DFT results

Calculations on Ni2AuSn (space group No. 38) with vdW-DF-cx (remark: doubtful: it includes the strain energy of another functional's geometry) yield an E_form of 0.03 eV/atom.
With r2SCAN, we obtain for NbTa4PtAl2 (space group No. 6) a mean atomic volume of 16.8 Å³ per atom.
Calculations on UCo2 (space group Fd-3m) with MACE-MPA-0 (machine-learned potential) (remark: without LO-TO splitting) yield a highest Γ-point phonon frequency of 302 cm⁻¹.
Calculations on La2OsRhSi4 (space group Amm2) (+2% uniaxial strain along [100]) with r2SCAN yield a mean atomic volume of 19.2 Å³ per atom.
Calculations on C4H4N8 (space group No. 14) with PBEsol+D3(BJ) (remark: doubtful: it includes the strain energy of another functional's geometry) yield an E_form of 0.23 eV/atom.
Calculations on Ga2InP2As (space group No. 25) with HSE06 yield a calculated smallest direct gap of 1.556 eV.
With HSE06, we obtain for SrScAg2Ga2 (space group No. 164) (under uniaxial strain of +0.75% in the [0001] direction) a density of states N(E) averaged over approximately EF ± 0.2 eV of 0.366 states/eV per atom, a ΔE vs. the undeformed cell of 0.365 meV/atom and a σ_uniaxial (tensile > 0) of 0.688 GPa.
With r2SCAN, we obtain for YVO3 (space group No. 221) (remark: doubtful) a lowest q = 0 optical phonon frequency ν_opt (minus sign if imaginary) of -145.9 cm⁻¹.